Simulation summary

DFT-r2SCAN predicts that an In atom (neighbours O at 2.10, 2.16, 2.22, 2.23, 2.24 and 2.27 Å; nearest metal Zn at 3.09 Å; 5.0 Å from the defect) at an O vacancy (charge +1; the missing O was bonded to 2 In, 1 Ga and 1 Zn; nearest metals Ga at 1.9 Å, Zn at 2.0 Å, In at 2.2 Å, In at 2.3 Å and In at 3.7 Å) in amorphous phase of InGaZnO₄ (270 K/ps quench) (remark: not checked against measurements; a learned potential made the glass; it may ionize in a larger cell; this method's Ga and In couplings were 30 to 70% too small in two measured radicals; the isotropic part lacks core polarization; this form is never the stable one in HSE06) has an A_iso(¹¹⁵In) of 258 MHz, a ¹¹⁵In hyperfine interaction along the principal axis of weakest coupling of 254 MHz, an intermediate-magnitude principal value of the ¹¹⁵In hyperfine tensor of 255 MHz and a largest-magnitude eigenvalue of the In-115 hyperfine matrix of 265 MHz.
HSE06 on r2SCAN geometries gives an In atom (neighbours O at 2.05, 2.09, 2.13, 2.18 and 2.20 Å; nearest metal In at 3.35 Å; 4.28 Å from the defect) at an O vacancy (charge +1; the missing O was bonded to 3 Ga; nearest metals Ga at 2.0 Å, Ga at 2.0 Å, Ga at 2.4 Å, In at 3.4 Å and Ga at 3.7 Å) in a-In-Ga-O (cation ratio In:Ga = 1:1) (remark: not checked against measurements; a learned potential made the glass; it may ionize in a larger cell; this method's Ga and In couplings were 30 to 70% too small in two measured radicals; the isotropic part lacks core polarization; this form is never the stable one in HSE06) an A_iso(¹¹⁵In) of 66.0 MHz, a ¹¹⁵In hyperfine interaction along the principal axis of weakest coupling of 65.3 MHz, an intermediate-magnitude principal value of the ¹¹⁵In hyperfine tensor of 65.5 MHz and a largest-magnitude eigenvalue of the In-115 hyperfine matrix of 67.3 MHz.
DFT-r2SCAN predicts that an In atom (neighbours O at 2.04, 2.13, 2.15, 2.19 and 2.23 Å; H at 2.19 Å; nearest metal In at 3.06 Å; 2.19 Å from the defect) at interstitial H (charge 0; as H on metal; nearest metals Zn at 1.7 Å, In at 2.2 Å, Zn at 2.4 Å, Zn at 2.6 Å and Zn at 3.2 Å) in amorphous oxide with a metal composition of In:Ga:Zn = 1:1:2 (remark: a learned potential made the glass; the structure isn't a minimum in HSE06; this method's Ga and In couplings were 30 to 70% too small in two measured radicals; the isotropic part lacks core polarization; this form is never the stable one in HSE06) has an A_iso(¹¹⁵In) of -156 MHz, a ¹¹⁵In hyperfine interaction along the principal axis of weakest coupling of -142 MHz, an intermediate-magnitude principal value of the ¹¹⁵In hyperfine tensor of -162 MHz and a largest-magnitude eigenvalue of the In-115 hyperfine matrix of -163 MHz.